Relaxed structures from a DFT study of Ge on As's site at the As core of the 30° Shockley partial in GaAs (F-43m)

They can include metastable forms and reference structures, such as a clean host or a free molecule. Learned potentials proposed many of the starting structures, and made any amorphous part.

The defect in the dipole's cell (As287Ga288Ge, charge -3), relaxed in r2SCAN:
576
Lattice="21.4436 -19.6645 0.9696 20.3312 19.6645 -0.8532 0 0 16.0337" pbc="T T T"
As 12.492 9.404 -0.358
Ga 28.729 10.238 -0.284
As 17.193 6.129 -0.184
As 24.152 6.125 -0.152
Ga 19.51 6.94 -0.151
Ga 26.458 6.945 -0.204
As 19.488 9.395 -0.162
As 26.43 9.392 -0.207
Ga 14.824 10.212 -0.232
Ga 21.805 10.212 -0.155
As 14.851 12.675 -0.204
Ga 17.247 3.672 -0.12
Ga 24.216 3.674 -0.098
As 21.809 12.665 -0.118
Ga 17.183 13.486 -0.13
Ga 24.123 13.489 -0.144
As 24.151 15.938 -0.066
Ga 15.195 0.391 0.048
As 17.242 15.941 -0.043
Ga 19.573 16.775 -0.015
As 12.956 -0.457 0.111
Ga 26.856 -2.858 0.238
Ga 12.972 -2.913 0.273
As 29.293 -6.936 0.406
As 31.639 -3.583 0.396
Ga 10.743 -6.295 0.459
Ga 31.621 -6.067 0.497
As 10.75 -3.904 0.458
As 8.399 -7.001 0.599
Ga 6.127 -2.884 0.729
Ga 33.996 -2.805 0.863
As 6.153 -0.423 0.932
Ga 3.918 0.42 0.994
As 41.185 -0.425 1.103
Ga 38.91 0.413 1.162
As 4.226 2.873 1.226
As 34.156 -0.362 1.279
Ga 6.603 3.658 1.323
As 6.642 6.128 1.4
Ga 34.489 3.75 1.508
As 34.528 6.19 1.537
Ga 8.988 6.916 1.566
Ga 11.326 10.251 1.62
As 11.422 2.779 1.687
As 32.187 2.998 1.676
As 13.685 6.118 1.721
Ga 29.909 7.002 1.672
As 29.896 9.435 1.694
As 9.572 -0.636 1.765
Ga 13.729 3.65 1.795
As 27.622 6.137 1.792
Ga 16.008 6.938 1.805
As 15.998 9.398 1.785
As 22.966 9.394 1.845
Ga 18.322 10.211 1.84
Ga 25.276 10.216 1.806
As 25.275 12.662 1.839
As 18.438 2.856 1.906
As 25.38 2.857 1.911
Ga 20.742 3.673 1.917
Ga 27.676 3.683 1.851
As 20.682 6.126 1.861
Ga 22.993 6.943 1.853
As 18.336 12.667 1.877
Ga 20.658 13.488 1.896
As 30.038 -0.406 1.956
Ga 25.515 0.405 2.011
As 20.702 15.941 1.979
Ga 23.022 16.775 1.961
As 16.328 -0.423 2.078
As 23.218 -0.42 2.051
Ga 11.755 0.343 2.075
Ga 18.602 0.405 2.053
As 18.724 -16.788 2.213
Ga 21.042 -15.961 2.186
As 21.044 -3.686 2.19
Ga 16.415 -2.876 2.2
Ga 23.353 -2.872 2.193
As 21.108 -13.503 2.258
Ga 16.501 -12.668 2.313
Ga 23.433 -12.689 2.274
As 16.505 -10.22 2.333
As 23.452 -10.23 2.297
Ga 18.814 -9.406 2.292
Ga 25.779 -9.421 2.348
As 18.791 -6.954 2.272
As 25.768 -6.961 2.314
Ga 14.168 -6.162 2.333
Ga 21.101 -6.14 2.259
As 14.133 -3.717 2.276
As 28.048 -3.678 2.287
Ga 30.368 -2.819 2.322
Ga 11.893 -9.466 2.448
Ga 28.092 -6.136 2.383
Ga 9.594 -2.997 2.418
Ga 32.165 0.658 2.377
As 30.449 -10.264 2.49
As 11.89 -7.046 2.456
As 32.79 -6.934 2.537
Ga 7.251 -6.172 2.623
As 7.267 -3.739 2.689
Ga 35.131 -6.15 2.759
As 35.185 -3.691 2.846
Ga 37.542 -2.891 2.942
Ga 7.534 0.321 2.889
As 2.776 -0.426 2.972
Ga 0.515 0.417 3.034
As 37.777 -0.437 3.154
Ga 35.499 0.366 3.249
As 7.813 2.78 3.31
As 35.613 2.855 3.463
Ga 10.185 3.557 3.631
As 10.167 6.057 3.598
Ga 33.382 6.997 3.565
As 12.493 9.403 3.65
Ga 31.082 3.854 3.692
As 31.051 6.267 3.682
Ga 12.488 6.922 3.699
Ga 28.74 10.24 3.718
As 14.938 2.847 3.839
As 28.84 2.866 3.843
As 17.193 6.127 3.824
Ga 26.464 6.957 3.802
As 19.491 9.395 3.845
As 26.436 9.404 3.799
Ga 14.823 10.218 3.777
As 14.844 12.683 3.807
As 21.915 2.855 3.934
Ga 17.247 3.67 3.888
Ga 24.215 3.675 3.91
As 24.159 6.128 3.856
Ga 19.51 6.94 3.858
Ga 21.808 10.215 3.853
As 21.817 12.668 3.887
Ga 17.177 13.488 3.885
Ga 24.133 13.496 3.859
As 24.175 15.944 3.931
Ga 15.125 0.394 4.045
Ga 22.054 0.402 4.047
Ga 28.909 0.385 3.981
As 17.231 15.944 3.978
Ga 19.563 16.775 4.001
As 12.858 -0.439 4.132
As 19.764 -0.416 4.07
As 26.626 -0.42 4.059
As 22.182 -16.786 4.183
Ga 17.577 -15.964 4.236
Ga 24.525 -15.964 4.204
As 17.576 -3.688 4.215
As 24.53 -3.692 4.223
Ga 19.873 -2.868 4.184
As 17.641 -13.505 4.301
As 24.589 -13.504 4.281
Ga 19.954 -12.686 4.271
As 19.968 -10.228 4.295
Ga 15.35 -9.405 4.35
Ga 22.285 -9.414 4.297
As 15.328 -6.96 4.337
As 22.267 -6.958 4.274
Ga 17.629 -6.138 4.277
Ga 24.586 -6.147 4.301
Ga 12.952 -2.893 4.263
Ga 26.845 -2.865 4.255
Ga 26.932 -12.708 4.364
As 13.051 -10.237 4.442
As 26.954 -10.237 4.367
As 29.296 -6.937 4.413
Ga 10.719 -6.194 4.442
As 10.691 -3.77 4.446
As 31.654 -3.583 4.402
Ga 29.287 -9.415 4.468
Ga 31.626 -6.068 4.503
As 8.403 -6.988 4.603
Ga 6.157 -2.864 4.73
Ga 34.035 -2.845 4.857
As 6.287 -0.416 4.901
Ga 4.015 0.399 4.944
Ga 32.249 0.653 4.861
As 41.14 -0.425 5.142
Ga 38.859 0.412 5.211
As 4.247 2.86 5.222
As 34.369 -0.431 5.278
Ga 6.633 3.607 5.318
As 6.656 6.095 5.395
Ga 34.51 3.754 5.487
As 34.538 6.192 5.545
As 32.225 2.978 5.64
Ga 8.994 6.907 5.568
Ga 11.325 10.249 5.627
As 9.435 -0.582 5.705
As 11.417 2.775 5.711
As 13.685 6.117 5.731
Ga 29.905 7.021 5.712
As 29.893 9.454 5.716
Ga 13.72 3.648 5.809
Ga 27.668 3.692 5.83
As 27.619 6.147 5.8
Ga 16.007 6.937 5.812
As 15.999 9.398 5.791
Ga 18.325 10.21 5.847
Ga 25.277 10.219 5.815
As 25.275 12.665 5.847
As 30.238 -0.349 5.95
As 18.434 2.857 5.916
As 25.374 2.86 5.92
Ga 20.741 3.671 5.927
As 20.682 6.126 5.869
Ga 22.993 6.943 5.859
As 22.966 9.395 5.852
As 18.344 12.666 5.882
Ga 20.666 13.49 5.901
Ga 25.48 0.406 6.049
As 20.719 15.943 5.98
Ga 23.043 16.78 5.958
As 16.291 -0.417 6.073
As 23.193 -0.421 6.077
Ga 11.608 0.317 6.116
Ga 18.578 0.404 6.052
As 18.714 -16.788 6.226
Ga 21.036 -15.962 6.198
As 21.039 -3.687 6.205
Ga 16.396 -2.869 6.206
Ga 23.347 -2.872 6.206
As 21.106 -13.504 6.268
Ga 16.507 -12.663 6.32
Ga 23.431 -12.686 6.284
As 16.506 -10.215 6.346
As 23.454 -10.226 6.305
Ga 18.814 -9.403 6.303
As 18.789 -6.952 6.286
As 25.777 -6.952 6.32
Ga 14.156 -6.14 6.34
Ga 21.098 -6.139 6.271
As 14.108 -3.694 6.28
As 28.073 -3.659 6.291
Ga 30.397 -2.783 6.321
Ga 25.783 -9.415 6.355
As 11.864 -6.989 6.444
Ga 28.104 -6.123 6.388
As 30.45 -10.271 6.495
Ga 11.88 -9.422 6.451
As 32.786 -6.936 6.548
Ga 9.548 -2.863 6.462
Ga 7.249 -6.162 6.63
As 7.261 -3.733 6.703
Ga 35.126 -6.149 6.779
As 35.17 -3.689 6.881
As 2.842 -0.421 6.939
Ga 37.523 -2.88 6.962
Ga 7.612 0.312 7.01
Ga 0.57 0.414 7.016
As 37.694 -0.42 7.208
Ga 35.404 0.444 7.337
As 7.809 2.79 7.347
As 35.598 2.901 7.483
Ga 10.173 3.571 7.641
As 10.167 6.067 7.609
Ga 33.375 6.999 7.567
Ga 31.083 3.736 7.676
As 31.071 6.187 7.678
Ga 12.489 6.927 7.708
As 12.495 9.406 7.658
Ga 28.731 10.261 7.729
As 28.812 2.889 7.841
As 17.191 6.128 7.833
Ga 26.459 6.954 7.812
As 26.434 9.405 7.809
Ga 14.827 10.214 7.785
As 14.854 12.676 7.813
Ga 28.996 0.445 7.913
As 14.931 2.848 7.851
As 21.912 2.854 7.945
Ga 17.24 3.671 7.898
Ga 24.215 3.677 7.919
As 24.154 6.13 7.866
Ga 19.509 6.941 7.866
As 19.491 9.396 7.855
Ga 21.808 10.215 7.861
As 21.816 12.669 7.897
Ga 17.186 13.487 7.887
Ga 24.132 13.497 7.868
As 24.169 15.946 7.944
As 26.698 -0.408 8.034
As 17.249 15.942 7.974
Ga 19.583 16.775 8.003
As 12.83 -0.427 8.143
As 19.727 -0.416 8.083
Ga 15.1 0.394 8.055
Ga 22.022 0.401 8.063
As 22.196 -16.787 8.183
Ga 24.539 -15.969 8.199
As 17.556 -3.683 8.224
As 24.54 -3.685 8.227
Ga 19.857 -2.868 8.194
Ga 17.579 -15.959 8.251
As 17.641 -13.501 8.311
As 24.595 -13.508 8.282
Ga 19.955 -12.684 8.28
As 19.972 -10.227 8.303
Ga 22.289 -9.412 8.304
As 15.311 -6.952 8.345
As 22.273 -6.956 8.28
Ga 17.616 -6.134 8.286
Ga 24.593 -6.141 8.306
Ga 12.933 -2.875 8.282
Ga 26.858 -2.857 8.255
Ga 26.939 -12.717 8.354
As 13.034 -10.221 8.444
As 26.957 -10.243 8.368
Ga 15.339 -9.4 8.357
As 29.294 -6.939 8.421
As 31.64 -3.585 8.413
Ga 29.287 -9.418 8.471
Ga 10.708 -6.162 8.453
Ga 31.621 -6.069 8.513
As 10.668 -3.74 8.456
As 8.398 -6.973 8.613
Ga 6.15 -2.871 8.747
Ga 33.996 -2.807 8.88
As 6.26 -0.416 8.942
Ga 3.997 0.408 8.96
As 41.2 -0.426 9.128
Ga 38.921 0.411 9.185
As 4.243 2.868 9.231
As 34.155 -0.365 9.299
Ga 6.62 3.644 9.322
As 6.65 6.121 9.404
Ga 34.489 3.749 9.524
As 34.529 6.19 9.552
Ga 8.992 6.918 9.575
Ga 11.328 10.252 9.635
As 11.411 2.784 9.72
As 32.188 2.999 9.692
As 13.684 6.121 9.74
Ga 29.91 7.013 9.687
As 29.893 9.449 9.707
As 9.429 -0.564 9.823
Ga 13.714 3.652 9.819
As 27.623 6.143 9.807
Ga 16.007 6.938 9.822
As 15.999 9.4 9.802
Ga 25.274 10.217 9.823
As 18.426 2.855 9.924
As 25.381 2.86 9.927
Ga 20.735 3.669 9.936
Ga 27.677 3.688 9.867
As 20.678 6.123 9.878
Ga 22.989 6.942 9.87
As 22.964 9.394 9.861
Ga 18.324 10.213 9.856
As 18.342 12.67 9.893
As 25.271 12.663 9.857
Ga 20.665 13.492 9.911
As 30.039 -0.406 9.971
Ga 25.516 0.406 10.026
As 20.718 15.946 9.996
Ga 23.044 16.781 9.975
As 16.246 -0.413 10.102
As 23.219 -0.419 10.065
Ga 11.607 0.333 10.146
Ga 18.543 0.402 10.071
As 18.73 -16.79 10.229
Ga 21.048 -15.963 10.199
As 21.042 -3.686 10.205
Ga 16.379 -2.864 10.22
Ga 23.352 -2.871 10.209
As 21.112 -13.506 10.273
Ga 16.502 -12.666 10.329
Ga 23.437 -12.691 10.287
As 16.505 -10.218 10.348
As 23.454 -10.231 10.311
Ga 18.814 -9.404 10.308
As 18.79 -6.953 10.287
As 25.769 -6.961 10.326
Ga 21.1 -6.139 10.274
As 14.087 -3.685 10.299
As 28.05 -3.679 10.302
Ga 30.37 -2.82 10.338
Ga 25.781 -9.421 10.356
Ga 14.143 -6.131 10.353
Ga 28.094 -6.137 10.397
Ga 32.165 0.659 10.393
As 30.451 -10.262 10.504
Ga 11.871 -9.4 10.46
As 11.844 -6.959 10.465
Ga 9.537 -2.862 10.489
As 32.791 -6.933 10.554
Ga 7.245 -6.17 10.643
As 7.258 -3.742 10.714
Ga 35.133 -6.15 10.775
As 35.187 -3.691 10.862
Ga 37.545 -2.891 10.957
As 2.848 -0.418 10.971
Ga 0.566 0.413 11.044
Ga 7.559 0.366 10.991
As 37.779 -0.437 11.17
Ga 35.5 0.366 11.265
As 7.788 2.826 11.351
As 35.616 2.854 11.477
Ga 10.165 3.582 11.646
As 10.163 6.076 11.618
Ga 33.378 7.006 11.568
Ga 31.083 3.856 11.706
As 31.05 6.27 11.694
Ga 12.488 6.928 11.718
As 12.494 9.408 11.668
Ga 28.739 10.239 11.737
As 17.187 6.123 11.843
Ga 26.463 6.957 11.818
As 26.434 9.404 11.816
Ga 14.825 10.22 11.794
As 14.847 12.685 11.824
As 14.922 2.846 11.861
As 21.913 2.853 11.949
As 28.84 2.866 11.858
Ga 17.237 3.664 11.909
Ga 24.214 3.673 11.925
As 24.158 6.127 11.872
Ga 19.505 6.937 11.875
As 19.489 9.393 11.862
Ga 21.806 10.214 11.87
As 21.817 12.668 11.905
Ga 17.18 13.49 11.9
Ga 24.133 13.494 11.88
Ga 28.911 0.385 11.996
As 17.236 15.946 11.994
As 24.176 15.947 11.958
Ga 19.57 16.776 12.015
As 19.754 -0.418 12.068
As 26.628 -0.42 12.072
Ga 15.043 0.391 12.099
Ga 22.047 0.401 12.054
As 22.192 -16.787 12.195
Ga 24.532 -15.967 12.208
As 17.568 -3.687 12.22
As 24.532 -3.694 12.236
Ga 19.866 -2.869 12.195
As 12.746 -0.426 12.217
Ga 17.58 -15.965 12.25
As 17.644 -13.507 12.315
As 24.594 -13.506 12.293
Ga 19.957 -12.687 12.285
As 19.971 -10.23 12.308
Ga 22.288 -9.415 12.311
As 15.321 -6.957 12.34
As 22.269 -6.96 12.288
Ga 17.624 -6.137 12.288
Ga 24.589 -6.149 12.315
Ga 12.916 -2.872 12.311
Ga 26.847 -2.866 12.27
Ga 26.931 -12.697 12.361
As 13.044 -10.224 12.434
As 26.954 -10.229 12.376
Ga 15.347 -9.401 12.359
As 29.298 -6.935 12.429
As 31.655 -3.582 12.418
Ga 29.289 -9.413 12.481
Ga 10.684 -6.133 12.488
Ga 31.627 -6.067 12.519
As 10.633 -3.692 12.514
As 8.391 -6.99 12.625
Ga 6.168 -2.894 12.767
Ga 34.035 -2.844 12.872
As 6.316 -0.433 12.942
Ga 32.248 0.655 12.876
Ga 4.041 0.411 12.981
As 41.159 -0.423 13.145
Ga 38.872 0.412 13.22
As 4.244 2.873 13.241
As 34.367 -0.43 13.293
Ga 6.603 3.681 13.327
As 6.645 6.145 13.409
Ga 34.51 3.755 13.497
As 34.537 6.193 13.549
Ga 8.991 6.923 13.587
Ga 11.327 10.254 13.645
As 11.394 2.784 13.725
As 32.225 2.979 13.654
Ga 29.904 7.014 13.727
As 29.892 9.446 13.732
Ga 13.707 3.647 13.827
Ga 27.668 3.689 13.845
As 13.68 6.117 13.751
As 27.618 6.143 13.816
Ga 16.004 6.936 13.831
As 15.998 9.397 13.808
Ga 25.269 10.204 13.833
As 18.435 2.853 13.93
As 25.374 2.858 13.935
Ga 20.74 3.668 13.943
As 20.679 6.122 13.885
Ga 22.989 6.937 13.876
As 22.959 9.387 13.87
Ga 18.323 10.21 13.864
As 25.258 12.646 13.871
As 18.342 12.666 13.899
Ga 20.664 13.489 13.919
As 30.238 -0.349 13.966
As 20.715 15.943 13.999
Ga 23.037 16.781 13.981
As 16.308 -0.424 14.072
As 23.194 -0.424 14.083
Ga 18.588 0.401 14.056
Ga 25.48 0.404 14.06
As 18.718 -16.788 14.241
Ga 21.041 -15.963 14.211
As 21.04 -3.689 14.213
Ga 16.401 -2.876 14.219
Ga 23.348 -2.875 14.218
As 21.108 -13.504 14.283
Ga 16.508 -12.665 14.331
Ga 23.434 -12.687 14.297
As 23.455 -10.227 14.32
Ga 18.815 -9.405 14.315
As 18.79 -6.954 14.294
As 25.777 -6.953 14.336
Ga 21.099 -6.141 14.283
As 14.116 -3.711 14.289
As 28.073 -3.659 14.307
Ga 30.397 -2.782 14.337
Ga 11.543 0.344 14.257
As 16.507 -10.218 14.354
Ga 25.783 -9.415 14.37
As 11.87 -7.011 14.44
Ga 14.16 -6.155 14.352
Ga 28.104 -6.123 14.405
As 30.45 -10.259 14.514
Ga 11.883 -9.44 14.451
As 32.787 -6.932 14.565
Ga 9.542 -2.958 14.622
Ga 7.231 -6.2 14.655
As 7.243 -3.78 14.742
Ga 35.127 -6.147 14.795
As 35.171 -3.687 14.897
Ga 37.523 -2.878 14.976
As 2.842 -0.417 14.962
Ga 0.567 0.415 15.029
Ga 7.37 0.4 15.025
Ge 9.509 -0.617 15.233
As 37.694 -0.417 15.215
Ga 35.404 0.447 15.349
As 7.742 2.846 15.349
As 35.596 2.905 15.496
Ga 10.143 3.572 15.649
As 10.155 6.068 15.629
Ga 33.379 6.984 15.576
Ga 31.082 3.733 15.693
As 31.071 6.181 15.694
Ga 12.482 6.923 15.726
Ga 28.993 0.443 15.93
As 14.942 2.841 15.863
As 28.81 2.887 15.857
As 21.915 2.852 15.96
As 19.746 -0.419 16.086
As 26.694 -0.409 16.05
Ga 22.035 0.399 16.073
As 22.191 -16.787 16.203
Ga 24.53 -15.966 16.221
As 17.571 -3.692 16.231
As 24.539 -3.686 16.243
Ga 19.868 -2.871 16.205
Ga 17.579 -15.958 16.265
As 17.64 -13.5 16.326
As 24.592 -13.505 16.302
Ga 19.955 -12.684 16.295
As 19.971 -10.227 16.318
Ga 22.289 -9.412 16.321
As 22.272 -6.956 16.296
Ga 17.624 -6.142 16.298
Ga 24.592 -6.143 16.323
Ga 26.931 -12.704 16.381
As 13.041 -10.242 16.446
As 26.953 -10.234 16.39
Ga 15.344 -9.414 16.369
As 15.323 -6.968 16.352
Ga 29.286 -9.413 16.492
